Within HSE06, niobium at an interstitial site in diamond cubic Si (charge-state-specific ground-state geometry) is found to have a change in formation energy at a hydrostatic volume change of -1.5% (charge -1, Fermi level at the valence band top) of 43 meV, a change in formation energy at a hydrostatic volume change of +1.5% (charge -1, Fermi level at the valence band top) of -40 meV, a change in formation energy at -2% biaxial strain in the (001) plane in the most favourable orientation (charge -1, Fermi level at the valence band top) of -22 meV, a change in formation energy at -1% strain under uniaxial stress along [110] in the most favourable orientation (charge -1, Fermi level at the valence band top) of -62 meV and a change in formation energy at +1% strain under uniaxial stress along [110] in the most favourable orientation (charge -1, Fermi level at the valence band top) of -60 meV. Within HSE06, an oxygen self-interstitial in ferroelectric orthorhombic HfO2 (charge-state-specific ground-state geometry) (remark: not checked against measurements) is found to have a change in formation energy at a hydrostatic volume change of -1.5% (charge 0) of 140 meV, a change in formation energy at a hydrostatic volume change of +1.5% (charge 0) of -140 meV, a change in formation energy at -2% biaxial strain in the (001) plane (charge 0) of 87 meV, a change in formation energy at +2% biaxial strain in the (001) plane (charge 0) of -90 meV, a change in formation energy at -1% strain under uniaxial stress along [100] (charge 0) of 20 meV and a change in formation energy at +1% strain under uniaxial stress along [100] (charge 0) of -21 meV.